Relaxed structures from a DFT study of Sn on Si's site next to Zn on Si's site in Si (Fd-3m)

They can include metastable forms and reference structures, such as a clean host or a free molecule. Learned potentials proposed many of the starting structures, and made any amorphous part.

A periodic cell (Si510SnZn), relaxed in r2SCAN:
512
Lattice="21.777 0 0 0 0 21.777 0 -21.777 0" pbc="T T T"
Si 2.725 -19.056 0
Si 8.171 -19.052 0.005
Si 5.448 -16.329 0.003
Si 10.893 -16.331 -0.001
Si 8.169 -13.608 0
Si 13.613 -13.611 -0.001
Si 5.446 -10.89 0.005
Si 10.889 -10.888 0.002
Si 16.333 -10.891 -0.001
Si 2.722 -8.176 0.01
Si 8.167 -8.166 0.006
Si 13.61 -8.168 0.002
Si 19.054 -8.171 -0.001
Si 5.446 -5.447 0.006
Si 10.888 -5.446 0.006
Si 16.331 -5.448 0.001
Si 21.774 -5.45 0.006
Si 2.723 -2.726 0.004
Si 8.169 -2.724 0.006
Si 13.613 -2.724 0.006
Si 19.051 -2.726 0.004
Si 0.001 -0.003 0.001
Si 5.448 -0.001 0.003
Si 10.898 0 0.01
Si 16.332 -0.001 0
Si 1.361 -20.417 1.36
Si 6.807 -20.414 1.363
Si 12.256 -20.413 1.363
Si 17.696 -20.416 1.356
Si 4.085 -17.693 1.36
Si 9.532 -17.689 1.362
Si 14.974 -17.693 1.358
Si 20.417 -17.695 1.355
Si 1.362 -14.974 1.356
Si 6.808 -14.966 1.362
Si 12.251 -14.969 1.361
Si 17.695 -14.972 1.357
Si 20.415 -12.253 1.358
Si 4.084 -12.249 1.361
Si 9.528 -12.246 1.363
Si 14.971 -12.249 1.361
Si 1.359 -9.534 1.364
Si 6.804 -9.525 1.366
Si 12.248 -9.526 1.364
Si 17.692 -9.53 1.361
Si 4.082 -6.807 1.365
Si 9.526 -6.804 1.367
Si 14.968 -6.806 1.364
Si 20.412 -6.81 1.363
Si 1.359 -4.086 1.363
Si 6.805 -4.084 1.366
Si 12.247 -4.083 1.366
Si 17.689 -4.086 1.363
Si 4.083 -1.361 1.363
Si 9.529 -1.36 1.365
Si 14.972 -1.361 1.36
Si 20.414 -1.363 1.361
Si -0.001 -19.054 2.718
Si 5.446 -19.053 2.722
Si 10.892 -19.052 2.72
Si 16.334 -19.055 2.717
Si 2.723 -16.331 2.719
Si 8.17 -16.328 2.72
Si 13.613 -16.331 2.719
Si 19.056 -16.333 2.716
Si 0 -13.612 2.717
Si 5.446 -13.603 2.72
Si 10.889 -13.608 2.722
Si 16.333 -13.611 2.719
Si 2.721 -10.889 2.722
Si 8.166 -10.884 2.725
Si 13.61 -10.888 2.722
Si 19.054 -10.89 2.72
Si 5.444 -8.163 2.728
Si 10.887 -8.165 2.726
Si 16.33 -8.168 2.722
Si 21.774 -8.17 2.722
Si 2.721 -5.445 2.724
Si 8.165 -5.442 2.728
Si 13.607 -5.445 2.725
Si 19.051 -5.448 2.721
Si -0.002 -2.723 2.722
Si 5.444 -2.721 2.725
Si 10.886 -2.722 2.727
Si 16.326 -2.724 2.719
Si 2.722 0 2.722
Si 8.168 0.002 2.724
Si 13.612 0 2.72
Si 19.053 0 2.719
Si 4.083 -20.414 4.082
Si 9.531 -20.412 4.08
Si 14.969 -20.413 4.076
Si 20.414 -20.415 4.078
Si 1.36 -17.692 4.078
Si 6.808 -17.688 4.078
Si 12.25 -17.69 4.082
Si 17.693 -17.692 4.077
Si 4.083 -14.962 4.074
Si 9.528 -14.966 4.084
Si 14.971 -14.97 4.081
Si 20.415 -14.971 4.077
Si 1.359 -12.247 4.078
Si 6.805 -12.243 4.086
Si 12.248 -12.246 4.084
Si 17.692 -12.249 4.081
Si 4.082 -9.525 4.085
Si 9.524 -9.522 4.088
Si 14.968 -9.526 4.084
Si 20.413 -9.528 4.083
Si 1.358 -6.807 4.081
Si 6.801 -6.799 4.091
Si 12.244 -6.803 4.088
Si 17.689 -6.806 4.084
Si 4.08 -4.081 4.085
Si 9.521 -4.079 4.09
Si 14.966 -4.083 4.085
Si 20.411 -4.086 4.079
Si 1.358 -1.361 4.082
Si 6.804 -1.358 4.085
Si 12.252 -1.359 4.08
Si 17.683 -1.361 4.073
Si 5.444 -21.773 5.445
Si 10.894 -21.773 5.438
Si 2.721 -19.05 5.44
Si 13.612 -19.052 5.44
Si 19.051 -19.053 5.437
Si 8.17 -19.049 5.438
Si -0.001 -16.329 5.438
Si 5.448 -16.317 5.429
Si 10.89 -16.328 5.443
Si 16.333 -16.331 5.44
Si 2.723 -13.601 5.436
Si 8.167 -13.604 5.444
Si 13.61 -13.608 5.443
Si 19.054 -13.61 5.44
Si -0.002 -10.888 5.441
Si 5.443 -10.881 5.448
Si 10.886 -10.884 5.446
Si 16.33 -10.888 5.443
Si 2.718 -8.165 5.445
Si 13.606 -8.165 5.445
Si 19.051 -8.167 5.443
Si 16.326 -5.446 5.444
Si 21.772 -5.447 5.44
Si 2.719 -2.719 5.446
Si 13.605 -2.722 5.446
Si 19.039 -2.725 5.428
Si 16.322 0 5.434
Si 21.773 0.002 5.439
Si 8.162 -8.159 5.451
Si 5.439 -5.435 5.454
Si 10.882 -5.44 5.45
Si 8.16 -2.716 5.453
Si 1.361 -20.416 6.8
Si 6.81 -20.407 6.798
Si 12.252 -20.412 6.801
Si 17.677 -20.412 6.789
Si 4.086 -17.673 6.781
Si 9.529 -17.689 6.803
Si 14.97 -17.689 6.801
Si 20.413 -17.69 6.796
Si 1.358 -14.957 6.791
Si 6.807 -14.966 6.802
Si 12.248 -14.966 6.804
Si 17.692 -14.97 6.801
Si 4.082 -12.245 6.805
Si 9.525 -12.242 6.807
Si 14.969 -12.246 6.804
Si 20.413 -12.248 6.802
Si 1.358 -9.528 6.804
Si 6.8 -9.517 6.813
Si 12.244 -9.522 6.808
Si 17.69 -9.527 6.805
Si 4.077 -6.8 6.809
Si 9.518 -6.795 6.814
Si 14.965 -6.804 6.806
Si 20.412 -6.806 6.804
Si 1.352 -4.083 6.8
Si 6.791 -4.067 6.822
Si 12.242 -4.079 6.811
Si 17.687 -4.085 6.802
Si 4.078 -1.355 6.806
Si 9.534 -1.354 6.798
Si 14.967 -1.36 6.803
Si 20.392 -1.362 6.78
Si 5.447 -19.026 8.136
Si 2.725 -16.311 8.141
Si 21.743 -2.723 8.135
Si 19.029 -0.002 8.139
Si 2.72 -21.773 8.168
Si 8.178 -21.767 8.154
Si 16.327 -19.052 8.161
Si 21.773 -19.051 8.154
Si 10.894 -19.049 8.162
Si 8.169 -16.325 8.163
Si 13.612 -16.328 8.162
Si 19.053 -16.331 8.162
Si -0.001 -13.606 8.162
Si 5.446 -13.605 8.164
Si 10.888 -13.604 8.165
Si 16.332 -13.608 8.163
Si 2.721 -10.885 8.166
Si 8.164 -10.88 8.168
Si 13.607 -10.884 8.166
Si 19.052 -10.889 8.163
Si 5.438 -8.153 8.176
Si 10.881 -8.159 8.17
Si 16.326 -8.166 8.165
Si 21.773 -8.168 8.164
Si 2.713 -5.437 8.17
Si 8.154 -5.431 8.178
Si 13.604 -5.442 8.167
Si 19.046 -5.447 8.163
Si 5.429 -2.7 8.193
Si 10.879 -2.716 8.172
Si 16.326 -2.724 8.163
Si 13.608 0.002 8.165
Si 4.107 -20.391 9.488
Si 9.534 -20.407 9.522
Si 14.969 -20.414 9.525
Si 20.38 -20.411 9.489
Si 1.359 -17.665 9.492
Si 6.812 -17.689 9.521
Si 12.254 -17.688 9.524
Si 17.687 -17.689 9.521
Si 4.085 -14.967 9.522
Si 9.53 -14.966 9.525
Si 14.97 -14.966 9.524
Si 20.413 -14.967 9.522
Si 1.36 -12.247 9.526
Si 6.805 -12.244 9.527
Si 12.246 -12.243 9.528
Si 17.69 -12.248 9.525
Si 4.079 -9.523 9.53
Si 9.519 -9.517 9.532
Si 14.966 -9.525 9.528
Si 20.412 -9.53 9.525
Si 1.353 -6.806 9.527
Si 6.789 -6.783 9.543
Si 12.241 -6.799 9.531
Si 17.688 -6.809 9.526
Si 4.05 -4.057 9.547
Si 9.51 -4.067 9.541
Si 14.966 -4.084 9.527
Si 20.408 -4.088 9.522
Si 1.326 -1.376 9.485
Si 12.247 -1.358 9.528
Si 17.687 -1.363 9.522
Si 6.807 -1.321 9.525
Si 2.737 -19.015 10.827
Si 21.726 -0.01 10.826
Si 10.887 -21.773 10.888
Si 5.457 -21.697 10.875
Si 13.61 -19.053 10.886
Si 19.045 -19.054 10.878
Si 8.196 -19.026 10.886
Si 0.002 -16.327 10.878
Si 5.45 -16.329 10.882
Si 10.904 -16.317 10.884
Si 16.329 -16.329 10.885
Si 2.724 -13.608 10.884
Si 8.168 -13.605 10.886
Si 13.612 -13.603 10.886
Si 19.053 -13.608 10.885
Si -0.001 -10.888 10.887
Si 5.443 -10.884 10.889
Si 10.884 -10.881 10.889
Si 16.327 -10.89 10.886
Si 2.718 -8.162 10.891
Si 8.156 -8.153 10.894
Si 13.604 -8.163 10.888
Si 19.04 -8.181 10.885
Si 21.746 -5.47 10.889
Si 5.423 -5.411 10.909
Si 10.878 -5.435 10.893
Si 16.326 -5.447 10.886
Si 2.619 -2.708 10.895
Si 8.139 -2.7 10.903
Si 13.607 -2.721 10.888
Si 19.048 -2.727 10.883
Si 16.329 -0.001 10.884
Zn 4.313 -1.577 12.019
Si 1.299 -20.358 12.09
Si 6.844 -20.391 12.225
Si 12.25 -20.414 12.249
Si 17.69 -20.417 12.244
Si 4.089 -17.693 12.243
Si 9.551 -17.673 12.246
Si 14.972 -17.693 12.247
Si 20.414 -17.693 12.233
Si 1.363 -14.971 12.244
Si 6.81 -14.967 12.247
Si 12.258 -14.962 12.249
Si 17.694 -14.972 12.243
Si 20.416 -12.25 12.247
Si 4.083 -12.248 12.249
Si 9.527 -12.245 12.25
Si 14.971 -12.249 12.248
Si 1.359 -9.527 12.25
Si 17.685 -9.537 12.249
Si 20.393 -6.827 12.249
Si 1.328 -4.116 12.235
Si 17.687 -4.088 12.248
Si 14.969 -1.361 12.249
Si 20.41 -1.366 12.245
Si 6.802 -9.523 12.253
Si 12.247 -9.525 12.25
Si 4.076 -6.8 12.256
Si 9.523 -6.8 12.255
Si 14.967 -6.807 12.25
Si 6.785 -4.057 12.282
Si 12.247 -4.081 12.252
Si 9.526 -1.355 12.254
Si 8.164 -21.773 13.612
Si 0.002 -19.06 13.595
Si 10.892 -19.05 13.611
Si 16.332 -19.056 13.607
Si 5.505 -19.015 13.595
Si 2.731 -16.33 13.601
Si 8.191 -16.311 13.607
Si 13.613 -16.331 13.609
Si 19.056 -16.335 13.605
Si 0.003 -13.611 13.607
Si 5.448 -13.608 13.608
Si 10.896 -13.601 13.609
Si 16.334 -13.612 13.609
Si 2.722 -10.887 13.61
Si 8.166 -10.885 13.611
Si 13.61 -10.889 13.611
Si 19.054 -10.891 13.609
Si 5.441 -8.162 13.614
Si 10.887 -8.165 13.614
Si 16.322 -8.176 13.61
Si 21.773 -8.169 13.612
Si 19.028 -5.471 13.609
Si 2.717 -5.438 13.615
Si 8.162 -5.437 13.619
Si 13.608 -5.445 13.611
Si 21.723 -2.784 13.604
Si 10.887 -2.719 13.613
Si 16.328 -2.726 13.609
Sn 2.742 -0.052 13.59
Si 13.61 0 13.61
Si 19.047 -0.008 13.603
Si 5.436 -2.708 13.713
Si 4.242 -20.358 15.033
Si 9.532 -20.416 14.971
Si 14.972 -20.417 14.971
Si 20.426 -20.435 14.955
Si 1.38 -17.709 14.952
Si 6.84 -17.665 14.973
Si 12.254 -17.692 14.972
Si 17.7 -17.7 14.965
Si 4.088 -14.971 14.969
Si 9.541 -14.957 14.974
Si 14.976 -14.974 14.97
Si 20.423 -14.979 14.965
Si 1.362 -12.251 14.97
Si 17.697 -12.255 14.97
Si 6.806 -12.247 14.972
Si 12.254 -12.247 14.973
Si 4.082 -9.527 14.973
Si 9.528 -9.528 14.974
Si 14.968 -9.534 14.973
Si 20.414 -9.532 14.972
Si 1.36 -6.807 14.972
Si 6.805 -6.806 14.979
Si 12.251 -6.807 14.974
Si 17.676 -6.822 14.975
Si 4.097 -4.116 15.004
Si 9.532 -4.083 14.98
Si 14.969 -4.086 14.973
Si 20.378 -4.122 14.978
Si 6.847 -1.376 15.006
Si 12.25 -1.36 14.974
Si 17.69 -1.367 14.971
Si 1.28 -1.522 15.052
Si 2.737 -19.06 16.33
Si 8.178 -19.051 16.336
Si 13.614 -19.054 16.333
Si 19.065 -19.065 16.323
Si 0.011 -16.346 16.321
Si 5.454 -16.327 16.33
Si 10.894 -16.329 16.333
Si 16.339 -16.337 16.329
Si 2.726 -13.611 16.329
Si 8.17 -13.606 16.333
Si 13.615 -13.612 16.332
Si 19.06 -13.618 16.329
Si 0 -10.892 16.332
Si 5.445 -10.888 16.333
Si 10.891 -10.889 16.334
Si 16.334 -10.894 16.332
Si 2.72 -8.169 16.336
Si 8.168 -8.168 16.336
Si 13.61 -8.17 16.335
Si 19.051 -8.173 16.334
Si 21.771 -5.456 16.338
Si 10.892 -5.447 16.337
Si 16.326 -5.45 16.335
Si 13.61 -2.723 16.334
Si 19.044 -2.733 16.335
Si 10.893 0.002 16.336
Si 16.332 -0.003 16.331
Si 21.767 -0.016 16.342
Si 5.443 -5.47 16.363
Si 2.728 -2.784 16.386
Si 8.197 -2.723 16.366
Si 5.506 -0.01 16.383
Si 1.377 -20.435 17.683
Si 6.843 -20.411 17.729
Si 12.254 -20.414 17.695
Si 17.699 -20.422 17.688
Si 4.099 -17.693 17.695
Si 9.536 -17.69 17.697
Si 14.977 -17.695 17.692
Si 20.425 -17.704 17.684
Si 1.367 -14.979 17.686
Si 6.81 -14.967 17.696
Si 12.255 -14.971 17.694
Si 17.699 -14.977 17.69
Si 4.085 -12.25 17.693
Si 14.974 -12.253 17.694
Si 20.418 -12.256 17.691
Si 9.53 -12.248 17.696
Si 1.36 -9.532 17.695
Si 6.807 -9.53 17.697
Si 12.249 -9.529 17.696
Si 17.693 -9.534 17.695
Si 4.083 -6.827 17.715
Si 9.528 -6.806 17.697
Si 14.969 -6.81 17.697
Si 20.411 -6.815 17.698
Si 1.354 -4.122 17.731
Si 6.81 -4.088 17.701
Si 12.253 -4.086 17.698
Si 17.686 -4.09 17.699
Si 4.087 -1.366 17.699
Si 9.552 -1.362 17.717
Si 14.971 -1.363 17.695
Si 20.405 -1.377 17.704
Si 0.009 -19.065 19.044
Si 16.339 -19.057 19.05
Si 19.062 -16.339 19.048
Si 0.003 -13.618 19.049
Si 5.454 -19.054 19.064
Si 10.895 -19.053 19.058
Si 2.727 -16.335 19.053
Si 8.171 -16.331 19.056
Si 13.616 -16.333 19.053
Si 5.447 -13.608 19.056
Si 10.892 -13.61 19.055
Si 16.336 -13.614 19.052
Si 2.723 -10.891 19.055
Si 8.169 -10.889 19.057
Si 13.612 -10.89 19.055
Si 19.056 -10.895 19.053
Si -0.002 -8.173 19.058
Si 5.447 -8.181 19.069
Si 10.889 -8.167 19.058
Si 16.333 -8.171 19.055
Si 2.723 -5.471 19.081
Si 8.169 -5.447 19.062
Si 13.611 -5.448 19.058
Si 19.052 -5.449 19.057
Si 5.449 -2.727 19.061
Si 10.904 -2.725 19.07
Si 16.328 -2.726 19.058
Si 21.774 -2.733 19.065
Si 2.73 -0.008 19.062
Si 8.193 -0.002 19.08
Si 13.613 0 19.056
Si 19.05 -0.005 19.059
Si 4.088 -20.417 20.419
Si 9.543 -20.412 20.432
Si 14.976 -20.416 20.413
Si 20.421 -20.422 20.41
Si 1.367 -17.7 20.409
Si 6.811 -17.689 20.422
Si 12.255 -17.692 20.416
Si 17.699 -17.697 20.41
Si 4.089 -14.972 20.415
Si 9.531 -14.97 20.417
Si 14.975 -14.972 20.414
Si 20.419 -14.977 20.41
Si 1.362 -12.255 20.412
Si 17.695 -12.253 20.414
Si 6.808 -12.248 20.419
Si 12.251 -12.249 20.417
Si 4.083 -9.537 20.424
Si 9.527 -9.527 20.419
Si 14.971 -9.53 20.417
Si 20.414 -9.534 20.416
Si 1.357 -6.822 20.432
Si 6.806 -6.809 20.421
Si 12.248 -6.806 20.42
Si 17.691 -6.81 20.418
Si 4.084 -4.088 20.422
Si 9.53 -4.085 20.422
Si 14.969 -4.086 20.42
Si 20.41 -4.09 20.423
Si 1.361 -1.367 20.419
Si 6.81 -1.363 20.422
Si 12.259 -1.361 20.426
Si 17.69 -1.366 20.419
Si 13.615 -19.055 21.775
Si 19.059 -19.057 21.77
Si 0.003 -16.337 21.77
Si 16.337 -16.334 21.772
Si 2.723 -13.612 21.775
Si 19.057 -13.614 21.773
Si 0 -10.894 21.775
